{"compound": "WTi₂Al", "space_group": "No. 131", "method": "EAM (force field)", "G_Hill [GPa]": 45.09, "polycrystalline Young's modulus (Hill) [GPa]": 122.7, "single-crystal elastic constant C11 [GPa]": 273.9, "single-crystal elastic constant C12 [GPa]": 86.06, "single-crystal elastic constant C13 [GPa]": 84.57, "single-crystal elastic constant C33 [GPa]": 258.8}
{"compound": "LiMn₂IO₆", "space_group": "No. 146", "method": "PBEsol", "G_Hill [GPa]": 26.97, "polycrystalline Young's modulus (Hill) [GPa]": 73.26, "single-crystal elastic constant C11 [GPa]": 182.6, "single-crystal elastic constant C12 [GPa]": 101.0, "single-crystal elastic constant C13 [GPa]": 36.58, "single-crystal elastic constant C33 [GPa]": 111.7}
{"compound": "zinc-blende CdS", "method": "r2SCAN", "G_Hill [GPa]": 16.88, "polycrystalline Young's modulus (Hill) [GPa]": 46.36, "single-crystal elastic constant C11 [GPa]": 73.13, "single-crystal elastic constant C12 [GPa]": 54.94, "single-crystal elastic constant C44 [GPa]": 25.51, "experimental value": "CdS (hexagonal, P63mc): shear modulus = 15 GPa (293 K, polycrystal average from single-crystal data), Young's modulus = 42 GPa (polycrystal, 293 K)"}
{"compound": "Ag₃Al₅", "space_group": "No. 187", "method": "PET-OMat-S (machine-learned potential)", "G_Hill [GPa]": 19.77, "polycrystalline Young's modulus (Hill) [GPa]": 54.93, "single-crystal elastic constant C11 [GPa]": 119.8, "single-crystal elastic constant C12 [GPa]": 57.08, "single-crystal elastic constant C13 [GPa]": 62.62, "single-crystal elastic constant C33 [GPa]": 143.7}
{"compound": "In₅GaAsP₃Sb₂", "space_group": "No. 1", "method": "PBEsol", "G_Hill [GPa]": 26.59, "polycrystalline Young's modulus (Hill) [GPa]": 68.98, "highest Γ-point phonon frequency of the simulation cell [1/cm]": 313.5, "mixing energy relative to In₅GaP₄Sb₂ and In₅GaAs₄Sb₂ in the C222 structure [meV atom⁻¹]": 1.147, "Poisson's ratio (Hill)": 0.297, "empirically predicted hardness HV [GPa]": 4.016}
{"compound": "NaAg2TlCl6", "space_group": "R3", "method": "PBEsol", "G_Hill [GPa]": 6.64, "polycrystalline Young's modulus (Hill) [GPa]": 18.71, "single-crystal elastic constant C11 [GPa]": 46.38, "single-crystal elastic constant C12 [GPa]": 33.33, "single-crystal elastic constant C13 [GPa]": 27.85}
{"compound": "cubic inverse perovskite Sr₃SiO", "method": "BEEF-vdW", "G_Hill [GPa]": 38.31, "polycrystalline Young's modulus (Hill) [GPa]": 90.10, "single-crystal elastic constant C11 [GPa]": 99.58, "single-crystal elastic constant C12 [GPa]": 19.72, "single-crystal elastic constant C44 [GPa]": 37.26, "Poisson's ratio (Hill)": 0.176}
{"compound": "Sc₂RuAg₂", "space_group": "No. 139", "method": "PET-OMat-S (machine-learned potential)", "G_Hill [GPa]": 44.11, "polycrystalline Young's modulus (Hill) [GPa]": 115.5, "single-crystal elastic constant C11 [GPa]": 165.9, "single-crystal elastic constant C12 [GPa]": 79.55, "single-crystal elastic constant C13 [GPa]": 77.06, "single-crystal elastic constant C33 [GPa]": 122.9}
{"compound": "CaPdTe", "space_group": "No. 109", "method": "PET-OMAD-S (machine-learned potential)", "G_Hill [GPa]": 17.23, "polycrystalline Young's modulus (Hill) [GPa]": 47.51, "single-crystal elastic constant C11 [GPa]": 86.53, "single-crystal elastic constant C12 [GPa]": 38.33, "single-crystal elastic constant C13 [GPa]": 55.68, "single-crystal elastic constant C33 [GPa]": 145.6}
{"compound": "GeTe₃", "space_group": "No. 123", "method": "SevenNet-0 (machine-learned potential)", "G_Hill [GPa]": 15.32, "polycrystalline Young's modulus (Hill) [GPa]": 41.47, "single-crystal elastic constant C11 [GPa]": 71.84, "single-crystal elastic constant C12 [GPa]": 61.76, "single-crystal elastic constant C13 [GPa]": 9.63, "single-crystal elastic constant C33 [GPa]": 118.2}
{"compound": "Cs2TiTeO6", "space_group": "Fm-3m", "method": "PBEsol", "G_Hill [GPa]": 63.68, "polycrystalline Young's modulus (Hill) [GPa]": 166.9, "single-crystal elastic constant C11 [GPa]": 178.2, "single-crystal elastic constant C12 [GPa]": 130.6, "single-crystal elastic constant C44 [GPa]": 120.0}
{"compound": "Y₄Ga₃Si", "space_group": "No. 8", "method": "PET-OMat-S (machine-learned potential)", "G_Hill [GPa]": 46.30, "polycrystalline Young's modulus (Hill) [GPa]": 114.0, "highest Γ-point phonon frequency of the simulation cell [1/cm]": 275.6, "mixing energy relative to YGa and YSi in the Cmcm structure [meV atom⁻¹]": -11.22, "Poisson's ratio (Hill)": 0.231, "polycrystalline P-wave velocity [km s⁻¹]": 5.029}